the (11-20) KIrF6 surface (R-3m) (film 3.8 angstroms in thickness) was studied in HSE06, where its calculated bandgap energy equals 1.95 eV. Co2N (Pnnm) was studied in HISS, where its calculated bandgap energy equals 0.00 eV. The (100) surface of SrRh2Sn2 (P4/nmm) (9.0 Å film) was studied in HSE06, where its calculated bandgap energy equals 0.00 eV. TiNb2Mo (F-43m) was studied in mBEEF, where its calculated bandgap energy equals 0.00 eV. Measurements on AlN (P63mc) find a band gap of 6.2 eV (adamantine, 300 K). Within BLYP, wurtzite AlN (P6_3mc) is found to have a calculated bandgap energy of 4.21 eV. Within r²SCAN+rVV10, the (010) NbRu2NiAl2 surface (Amm2) (film 8.4 angstroms in thickness) is found to have a calculated bandgap energy of 0.00 eV. Within HSE06, the (11-20) Cd2In2O5 surface (R3m) (film 7.1 angstroms in thickness) is found to have a calculated bandgap energy of 1.92 eV. Within OFR2, the (10-11) CuAl4 surface (R-3m) (film 9.7 angstroms in thickness) is found to have a calculated bandgap energy of 0.00 eV. the (101) Sc5Ru4Pt surface (P4/mmm) (film 9.4 angstroms in thickness) was studied in HSEsol, where its calculated bandgap energy equals 0.00 eV. Within HSEsol, the (110) Fe3PtNi2 surface (P4/mmm) (film 5.5 angstroms in thickness) is found to have a calculated bandgap energy of 0.00 eV. the (001) Ba2NiO4 surface (I4/mmm) (film 19.3 angstroms in thickness) was studied in r²SCAN, where its calculated bandgap energy equals 0.00 eV. La2Ag2SiSn (P3m1) was studied in HSE06, where its calculated bandgap energy equals 0.00 eV.